HSE06@PBE gives a sheet of In2GaSe2S (Cm) (1 layer) a computed bandgap of 2.3 eV.

revPBE+D3 gives an ultrathin sheet of beta-gallium(II) sulfide (4L) an E_vac − E_CBM of 3.7 eV.

PBE+D4 gives an ultrathin sheet of δ-gallium selenide (P63mc) (2L) an E_vac − E_CBM of 4.1 eV. In the lab, GaSe (phase not stated) shows an electron affinity of 3.35 eV.

WC predicts that a titanium substitutional on tin (TiSn) in SnSiO4 (P-421m) (site fraction 1/4) (remark: doubtful: it includes the strain energy of another functional's geometry) has a substitution energy of -5.0 eV.

PBEsol gives Si3Ge3N8 (C2) a mean atomic volume of 10 Å3/atom.

PBEsol predicts that a (010)-oriented Ti2SiGe surface (P-6m2) (5.2 Å thick film) has a γ_surf of 1.8 J/m².

PBE predicts that a (11-20)-oriented Ta2AsP surface (P-6m2) (6.7 Å thick film) has a ⟨dNN⟩ of 2.506 Å, a geometric slab thickness excluding atomic radii of 5.736 Å and a shortest interatomic distance of 2.455 Å.

vdW-DF predicts that the (100) surface of LaTe2 (Pma2) (15.8 Å film) (remark: doubtful: it includes the strain energy of another functional's geometry) has a γ_surf of 0.6 J/m².

r2SCAN predicts that the (010) surface of ZrTaN2 (C2/m) (7.6 Å film) has a DOS near EF (about ±0.2 eV) of 0.497 states/eV per atom.

PBE+D3 predicts that an ultrathin sheet of SrPSe3 has an IP of 6.1 eV.

PBE+D3(BJ) predicts that FeTaSe4 (Cm) has an average interlayer spacing of 6.253 Å.

PET-OMAD-S (machine-learned potential) predicts that the (010) surface of In3GaAs4 (Cm) (8.5 Å film) has a γ_surf of 0.5 J/m².